Simulation summary

We ran ωB97M-V/C-PCM//B3LYP-D4 on the aqueous cleavage of the Si-O bond of Si(OH)3-OSi(OH)3 (a cluster model of SiO2) by OH⁻ (1 further explicit water, etchant at 1 mol/L, associative path) (remark: this method missed its lab check; the change with temperature is unreliable; with so few waters the separated reactants lie too high, so the etchant seems too reactive) and found that its log10 of the per-bond transition state theory rate in s⁻¹ at 80 °C in 1 M etchant is 5.3.

When silicon–hydrogen bond hydrolysis by liquid water for silicon modeled as a SiH(SiH3)2-H cluster (extra explicit H2O: 4, medium: pure water, mechanism: associative) is calculated with r²SCAN-D4/SMD//B3LYP-D4 (remark: this method missed its lab check; the change with temperature is unreliable), the log10(k_Eyring/s⁻¹) per bond at 80 °C in pure water is -4.2 and the log10(k_Eyring/s⁻¹) per bond at 160 °C in pure water is -2.7.

We ran r²SCAN-D4/SMD//B3LYP-D4 on the aqueous cleavage of the Ge-O bond of Ge(OH)3-OGe(OH)3 (a cluster model of GeO2) by two HF (3 further explicit waters, etchant at 1 mol/L, its parts already together, associative path) (remark: this method missed its lab check; the change with temperature is unreliable) and found that its lg(k/s⁻¹) per bond from Eyring theory at 80 °C and c(preassociated etchant) = 1 mol/L is 7.9.

When hydrolysis of the Si–N bond in the silicon nitride cluster model Si(NHSiH3)F2-NHSiH3 by water in aqueous solution (extra explicit H2O: 3, medium: pure water, mechanism: associative) is calculated with r²SCAN-D4/SMD//B3LYP-D4 (remark: this method missed its lab check; the change with temperature is unreliable; ωB97M-V's Si-N barriers are far below those from measured etch rates), the log10(k_Eyring/s⁻¹) per bond at 80 °C in pure water is 7.0 and the log10(k_Eyring/s⁻¹) per bond at 160 °C in pure water is 6.6.